1. ThPtGe in Amm2: r²SCAN mass density 12.53 g/cc, cohesive energy per atom 6.34 eV/atom, electronic DOS g(EF) 0.52 per eV per atom
2. NaCdSb in Pnma, orthorhombic: GGA-PBE mass density 5.13 g/cc, formation energy with respect to competing phases -81 meV/atom, cohesive energy per atom 1.85 eV/atom, electronic DOS g(EF) 0.007 per eV per atom
3. SbPO2Cl6 in C2/m: r2SCAN+D4 mass density 2.59 g/cc, formation energy with respect to competing phases -13 meV/atom
4. bismuth(III) iodide in P6_3/mcm, hexagonal: r2SCAN+rVV10 mass density 5.54 g/cc, cohesive energy per atom 2.20 eV/atom; vs experimental value: BiI3 (R-3): cohesive energy = 1.62 eV per atom (heats of formation); BiI3 (trigonal, D0_5 type, R-3): density = 5.778 g/cm³